Computed values

According to r²SCAN+rVV10, Ni2GeSi (space group P21) has a DOS within ~0.2 eV of E$_{F}$ of 0.367 states/eV per atom. At the GGA-PBEsol level, a neutral Cu antisite on the Sn site (Cu$_{Sn}$) (next to 3 Au and 3 Cu) in Au-Cu-Sn compound AuCuSn$_{2}$ (space group P$\bar{6}$m2) (vs. pure elements, 32 atoms/cell) (remark: doubtful: it includes the strain energy of another functional's geometry) shows a formation energy of 1.45 eV. According to GGA-PBE, the (100) surface of HfO2 (space group P42/nmc) (19.5 Å film) (remark: doubtful: it includes the strain energy of another functional's geometry) has a γ$_{surf}$ of 1.25 J m⁻². According to r²SCAN, a (0001)-oriented film of Mn-Ir compound Mn$_{3}$Ir (~8 Å thick, outermost Mn replaced by Al) has a DOS within ~0.2 eV of E$_{F}$ of 0.890 states/eV per atom.